* tetragonal magnesium orthotitanate, Au_Mg defect (4-fold site), 1 out of 8: DFT (LDA) (remark: doubtful: it includes the strain energy of another functional's geometry) energy of substitution 7.64 eV
* (11-20)-oriented HgSbAs surface (R3m), 5.8-Å-thick slab: DFT (PBEsol) mean NN distance 2.760 angstrom, distance between the top and bottom atomic planes of the slab 4.433 angstrom, smallest interatomic separation 2.653 angstrom
* (110)-oriented MnFe3Co surface (Imm2), 7.9-Å-thick slab: hybrid DFT (HSE06) (remark: doubtful: it includes the strain energy of another functional's geometry) surface energy per unit area 2.72 J/m²
* La3Ga3Ge (Imm2): DFT (r2SCAN) density of electronic states g(E) within roughly 0.4 eV on either side of the Fermi level 0.668 states/eV per atom
* Ga3TeSeS (Cm): rVV10 CBM effective mass 0.09 m_0
* (11-20)-oriented NaScS2 surface (R-3m), 7.4-Å-thick slab: DFT (LDA) ionisation energy 5.44 eV
* InAl2P3 (Cc): hybrid DFT (HSE06) a-axis lattice constant 6.865 angstrom, b-axis lattice constant 11.91 angstrom, unit-cell parameter c 6.862 angstrom, ρ 3.285 g/cm^3, mean NN distance 2.393 angstrom, β angle of the conventional unit cell 109.3 °
* Nb5Fe4Si4 (I4/m), neutral Nb_Fe defect, 26 atoms/cell: TM density of electronic states g(E) within roughly 0.4 eV on either side of the Fermi level 0.648 states/eV per atom
* (100)-oriented MgCdZn4O6 surface (C2/m), 19.5-Å-thick slab: hybrid DFT (HSE06) calculated minimum direct energy gap 2.352 eV
* Tl4CdHgSe4 (P2/m): DFT (PBEsol) formation energy per atom -0.24 eV atom⁻¹
* YCuS2 (P3m1), (11-20) surface, 7.7 Å film: MS1 conduction band minimum below the vacuum level 2.54 eV
* Y2VO5 (C2/c), N_O defect (site 2 of 5), 1 out of 20: r2SCAN+D3(BJ) calculated HOMO-LUMO gap 0.692 eV
* silver(II) fluoride (Pbcn): r2SCAN+rVV10+SOC (remark: doubtful: it includes the strain energy of another functional's geometry) formation energy per atom -1.27 eV atom⁻¹ [experiment: AgF2 (Pbca): formation enthalpy -359.6 kJ/mol (298 K)]
* SnPt2Se6, Pb_Sn defect in a sheet, 1 out of 4: hybrid DFT (HSE06) calculated largest eigenvalue gap in the neighborhood of the Fermi level 1.881 eV, calculated HOMO-LUMO gap 1.881 eV
* (110)-oriented Sc3RuAg2 surface (P4/mmm), 9.2-Å-thick slab: hybrid DFT (HSE06) calculated band gap E_g 0.00 eV
* potassium cuprate(III) (Cmcm), (100) facet, 11.2-Å-thick slab: DFT (PBEsol) ionisation energy 3.78 eV
* La2SiBr2 (C2/m): rev-vdW-DF2 calculated band gap E_g 0.30 eV
* (11-20)-oriented CaCu3 surface (R-3m), 8.2-Å-thick slab: DFT (PBEsol) (remark: doubtful) density of electronic states g(E) within roughly 0.2 eV on either side of the Fermi level 0.471 states/eV per atom
* Sr3Mg2In9 (C2/m), Ag_In defect (8-fold site), 1 out of 18: vdW-DF-cx (remark: doubtful: it includes the strain energy of another functional's geometry) energy of substitution -0.10 eV
* CaPtGa5 (P4/mmm), Zn_Ga defect (12-fold site), 1 out of 20: DFT (PBEsol) energy of substitution 0.23 eV
* Ti4S6TeSe (Cm): r2SCAN+D3(BJ) density of electronic states g(E) within roughly 0.4 eV on either side of the Fermi level 0.258 states/eV per atom, energy of mixing ΔE_mix (reference states: Ti2S3Se and Ti2S3Te, both in space group Pm) 3.425 meV atom⁻¹
* Ta3WCu4Al4 (Cm), neutral Cu_Al defect (next to 2 Al, 4 Cu and 6 Ta), 36 atoms/cell: r2SCAN+SOC (remark: doubtful: the average over energy may be far from the value at the Fermi level itself, and can even change the other way) density of electronic states g(E) within roughly 0.4 eV on either side of the Fermi level 0.488 states/eV per atom
* La6GeSe5 (C2/m): DFT (r2SCAN) a-axis lattice constant 7.523 angstrom, b-axis lattice constant 13.03 angstrom, unit-cell parameter c 7.530 angstrom, ρ 6.206 g/cm^3, mean NN distance 3.039 angstrom, β angle of the conventional unit cell 109.5 °
* ZrTiTe4 (P2/m), neutral V_Ti defect, relative to the pure elements, supercell of 48 atoms: HSE06+D3(BJ) (remark: doubtful: it includes the strain energy of another functional's geometry) formation enthalpy 4.53 eV
* AcFBrI, neutral V_Ac defect in a sheet, 36 atoms/cell: HISS (remark: doubtful) ionisation energy 7.46 eV
* WMo3Se8 (Imm2), neutral Mo_i defect, relative to the pure elements, supercell of 24 atoms: rVV10 (remark: doubtful: the cells may differ in a second way, such as a distortion that only some of them made, so their differences needn't come from the stated change) formation enthalpy 3.32 eV
* KIBr2 (R-3m): DFT (PBEsol) CBM effective mass 0.69 m_0
* Mg8Bi (I4/mmm), (110) surface, 13.7 Å film: HSEsol+SOC (remark: doubtful: it includes the strain energy of another functional's geometry) surface energy per unit area 0.79 J/m²
* Cd5HgO6 (C2/m): r2SCAN+D4 (remark: doubtful: it includes the strain energy of another functional's geometry) energy of mixing ΔE_mix (reference states: HgO and CdO, both in space group C2/c) 24.60 meV atom⁻¹
* PdAgSn2, film, in (11-20) orientation,, ~10 Å thick, outermost Sn replaced by Sb: hybrid DFT (HSE06) calculated band gap E_g 0.00 eV
* HfMo11Ge4 (Immm), close pair: HSE12 density of electronic states g(E) within roughly 0.4 eV on either side of the Fermi level 0.370 states/eV per atom
* MgNi5, film, in (010) orientation,, ~11 Å thick, outermost Ni replaced by Au: DFT (r2SCAN) (remark: doubtful) electron work function 5.19 eV